{"formula": "rock-salt CeSb", "case": "Pb-on-Sb substitution (Pb_{Sb}), 1 in 16", "xc": "rMS-RPBEl", "maximum local spin moment [μB]": 0.803}
{"formula": "KInGe₂O₆", "sg": "C2/c, No. 15", "case": "(001)-oriented surface, 10.9 Å film", "xc": "MACE-MPA-0 (machine-learned potential)", "γ_surf [J/m2]": 0.88}
{"formula": "SiO2", "sg": "C2", "case": "V substituting for Si (site 4 of 4), 5% V", "xc": "DSH", "remark": "doubtful", "calculated largest Eg near the Fermi energy [eV]": 8.570, "observed": "undoped SiO2 (phase not stated): band gap 9.0 eV (indirect)"}
{"formula": "In3Al2P4Sb", "sg": "R3m", "xc": "r2SCAN", "electron effective mass [m0]": 0.11}
{"formula": "K2H2Co3V2O10", "sg": "C2/m", "case": "N substituting for O (site 4 of 4), 1 in 20", "xc": "PBEsol", "near-Fermi-level density of states (DOS, window half-width ≈ 0.4 eV) [states/eV per atom]": 0.430, "near-EF spin polarization [%]": -66.63, "net spin magnetization integrated over the cell [μB]": 18.89, "maximum local spin moment [μB]": 2.570}
{"formula": "Hf₃Zr₃NbN₈", "sg": "R-3m, No. 166", "case": "vanadium-on-Zr substitution, 1 in 6", "xc": "PBEsol", "energy of substitution [eV]": 2.18}
{"formula": "RbAgI₂", "sg": "I-4m2, No. 119", "case": "Br-on-I substitution (Br_{I}), 1 in 18", "xc": "HSE06", "calculated largest Eg near the Fermi energy [eV]": 3.264, "calculated gap between the highest occupied and lowest unoccupied levels [eV]": 3.264}
{"formula": "ScGa₅Al₂N₈", "sg": "Cm, No. 8", "xc": "r2SCAN", "calculated largest Eg near the Fermi energy [eV]": 2.884, "calculated gap between the highest occupied and lowest unoccupied levels [eV]": 2.884}
{"formula": "Tl₇InTe₄", "sg": "P3m1, No. 156", "xc": "r2SCAN", "crystal density [g/cm3]": 7.973, "⟨dNN⟩ [Å]": 3.172, "lattice parameter a [Å]": 9.643, "c lattice constant [Å]": 5.317, "average nearest-neighbor distance around In (CN = 6) [Å]": 3.192, "average nearest-neighbor distance around Tl (CN = 6) [Å]": 3.365}
{"formula": "IrNi3B2", "case": "(100) film, about 11 Å thick ({111} on the underlying cubic axes), with Rh for the outermost Ir", "xc": "PBEsol", "near-Fermi-level density of states (DOS, window half-width ≈ 0.2 eV) [states/eV per atom]": 0.530}
{"formula": "Sr2LuNbO6", "sg": "P21/c", "case": "(010) surface, 8.7 Å film", "xc": "HSE06", "γ_surf [J/m2]": 1.15}
{"formula": "Mo₅S₆Se₄", "sg": "Cm, No. 8", "xc": "HSE06+D3(BJ)", "calculated band gap Eg [eV]": 1.41}